Calculated properties

Q: What does EAM (force field) give for tetragonal TaPt14Cu in P4/mmm, tetragonal?
A: The C44 is 82.66 GPa and the Poisson's ratio (Voigt–Reuss–Hill average) is 0.393.

Q: What does PET-OMat-S (machine-learned potential) give for L10 TaIr?
A: The C44 is 117.7 GPa, the Poisson's ratio (Voigt–Reuss–Hill average) is 0.330, the longitudinal acoustic velocity (polycrystalline average) is 4.529 km/s, the speed of sound (shear waves, polycrystal) is 2.280 km/s and the Debye temperature Θ_D from the average sound velocity is 301.2 K.